- C15H11ClLiN3O4 (P-1): r2SCAN+rVV10 m_e* (8° from [1−1−1]) 1.9 mₑ, m_e* (24° from [111]) 4.7 mₑ, electron effective mass m_e* (27° off the b-axis) 5.2 mₑ
- MnDyCsBr6 (P312): r2SCAN+U+rVV10 in-plane (ab) electron effective mass 1.8 mₑ, conduction-band effective mass along c 6.3 mₑ
- W2SeS3 (P-6m2): r2SCAN+rVV10 in-plane (ab) electron effective mass 0.32 mₑ, conduction-band effective mass along c 7.1 mₑ
- C28H16Cd2N4O8 (P-1): r2SCAN+rVV10 electron effective mass m_e* (10° off the b-axis) 2.1 mₑ, electron effective mass at 13° from the a axis 4.6 mₑ
- IrCdF6 (R-3): r2SCAN in-plane (ab) electron effective mass 39 mₑ, conduction-band effective mass along c 9.2 mₑ
- BiDy3Li4S8 (R-3m): r2SCAN in-plane (ab) electron effective mass 0.54 mₑ, conduction-band effective mass along c 0.69 mₑ
- C6H11N2O4P (P-1): r2SCAN+rVV10 electron effective mass at 3° from the a axis 3.0 mₑ, effective mass of electrons (4° from the normal to the a–c plane) 9.3 mₑ
- V5KS8 (Cm): r2SCAN m_e* (2° from c*) 1.0 mₑ, electron effective mass at 2° from the a axis 2.6 mₑ, electron mass parallel to the b-axis 9.6 mₑ
- LaAg5Te4 (Immm): r2SCAN+rVV10 conduction-band effective mass along a 0.036 mₑ, electron mass parallel to the b-axis 0.063 mₑ, conduction-band effective mass along c 0.12 mₑ
- ScBeRbO3 (P2_1/m): r2SCAN m_e* (4° from [101]) 0.60 mₑ, electron mass parallel to the b-axis 0.78 mₑ, m_e* (4° from [10−1]) 1.1 mₑ
- AgCmTe2 (P-42_1m): r2SCAN+rVV10 in-plane (ab) electron effective mass 0.56 mₑ, conduction-band effective mass along c 0.65 mₑ
- merwinite (MgCa3Si2O8): r2SCAN conduction-band effective mass along a 0.46 mₑ, electron mass parallel to the b-axis 0.48 mₑ, conduction-band effective mass along c 0.54 mₑ
- RhKRb2Cl6 (P-3m1): r2SCAN+rVV10 in-plane (ab) electron effective mass 1.2 mₑ, conduction-band effective mass along c 19 mₑ
- Ga2CaO4 (Ama2): r2SCAN conduction-band effective mass along c 0.35 mₑ, electron mass parallel to the b-axis 0.40 mₑ, conduction-band effective mass along a 0.42 mₑ
- UMnTl2Cl8 (P2/m): r2SCAN+U+rVV10 m_e* (10° from [101]) 8.7 mₑ, electron mass parallel to the b-axis 15 mₑ, m_e* (19° from [10−1]) 16 mₑ
- SmNaS2 (R-3m): r2SCAN in-plane (ab) electron effective mass 0.49 mₑ, conduction-band effective mass along c 0.69 mₑ
- C28H32ClCuN8S4 (I-4): r2SCAN+rVV10 in-plane (ab) electron effective mass 15 mₑ, conduction-band effective mass along c 6.4 mₑ
- SnCoCaO4 (Imma): r2SCAN+U electron mass parallel to the b-axis 0.33 mₑ, conduction-band effective mass along c 0.41 mₑ, conduction-band effective mass along a 0.48 mₑ
- NiHg2Rb3F9 (P-3m1): r2SCAN+U in-plane (ab) electron effective mass 0.44 mₑ, conduction-band effective mass along c 0.51 mₑ
- VO5P (C2/c): r2SCAN conduction-band effective mass at 5° from the c axis 0.63 mₑ, m_n* at 5° to the bc-plane normal 1.5 mₑ, electron mass parallel to the b-axis 5.7 mₑ
- NaAl5Ti2O12 (Pbam): r2SCAN conduction-band effective mass along c 2.8 mₑ, conduction-band effective mass along a 34 mₑ
- TlVO2F2 (P21/m): r2SCAN electron mass parallel to the b-axis 0.77 mₑ
- C3H7NO7Zn (P212121): r2SCAN+rVV10 conduction-band effective mass along c 3.0 mₑ, electron mass parallel to the b-axis 5.9 mₑ, conduction-band effective mass along a 12 mₑ
- C17H20O (Cc): r2SCAN+rVV10 conduction-band effective mass at 2° from the c axis 7.3 mₑ, electron mass parallel to the b-axis 10 mₑ
- tetragonal Cu3YBa2O6: r2SCAN in-plane (ab) electron effective mass 0.66 mₑ, conduction-band effective mass along c 28 mₑ
- Lu3ScO6 (R-3): r2SCAN in-plane (ab) electron effective mass 0.53 mₑ, conduction-band effective mass along c 0.46 mₑ
- CsAc(SeO4)2 (P-3): r2SCAN in-plane (ab) electron effective mass 0.59 mₑ, conduction-band effective mass along c 0.62 mₑ
- CaSeO4 (P6422): r2SCAN in-plane (ab) electron effective mass 0.70 mₑ, conduction-band effective mass along c 0.50 mₑ
- NaMoSbO5 (P21/c): r2SCAN electron mass parallel to the b-axis 2.2 mₑ, conduction-band effective mass along c 7.2 mₑ, effective electron mass along a* 30 mₑ
- IrK2Br2F4 (C2/m): r2SCAN electron mass parallel to the b-axis 20 mₑ
- LiNpCl6 (C2/m): r2SCAN+rVV10 conduction-band effective mass at 3° from the c axis 6.2 mₑ, electron mass parallel to the b-axis 46 mₑ
- MnGeF6 (P2_1/c): r2SCAN+U electron mass parallel to the b-axis 0.59 mₑ, m_e* (2° from c*) 0.60 mₑ, electron effective mass at 2° from the a axis 0.62 mₑ